1. PdV2C(10-11) (space group R-3m), terminated by half a layer of Pd, with V beneath: DFT-r2SCAN average surface stress (fxx + fyy)/2 (positive in tension) 1.6 N/m
2. VAu4 (space group I4/m), (121) surface, ending in VAu4 over VAu4: DFT-r2SCAN average surface stress (fxx + fyy)/2 (positive in tension) 3.0 N/m
3. Pd2Ta3(103) (space group I4/mmm), terminated by half a layer of Ta, with Ta and Pd beneath: DFT-r2SCAN average surface stress (fxx + fyy)/2 (positive in tension) 2.2 N/m
4. LuV2O6 (space group P-1), (001) surface, ending in O over O and V: r2SCAN+U average surface stress (fxx + fyy)/2 (positive in tension) 0.8 N/m
5. ScPd2Ga (space group Fm-3m), (100) surface, ending in half a plane of Pd over ScGa: DFT-r2SCAN average surface stress (fxx + fyy)/2 (positive in tension) 1.6 N/m
6. Rh (space group Fm-3m), (110) surface, ending in Rh over Rh: DFT-r2SCAN average surface stress (fxx + fyy)/2 (positive in tension) 2.1 N/m
7. Ru2Ca3O7(100) (space group P2/c), O-terminated, with Ca beneath: DFT-r2SCAN average surface stress (fxx + fyy)/2 (positive in tension) -0.2 N/m
8. Zr3Si (space group P42/n), (100) surface, ending in Zr over Si and Zr: DFT-r2SCAN average surface stress (fxx + fyy)/2 (positive in tension) 1.5 N/m
9. Sc5Te4(100) (space group I4/m), Te-terminated, with Sc beneath: r2SCAN+rVV10 average surface stress (fxx + fyy)/2 (positive in tension) 0.4 N/m
10. IrSb(0001) (space group P6_3/mmc), terminated by half a layer of Sb, with Ir beneath: DFT-r2SCAN average surface stress (fxx + fyy)/2 (positive in tension) 4.7 N/m
11. PdCs2H4(101) (space group P4_2/mnm), Cs-terminated, with 2 H beneath: r2SCAN+rVV10 average surface stress (fxx + fyy)/2 (positive in tension) 0.3 N/m
12. Bi3Th5(10-10) (space group P6_3/mcm), Bi-terminated, with Th beneath: r2SCAN+rVV10 average surface stress (fxx + fyy)/2 (positive in tension) 2.4 N/m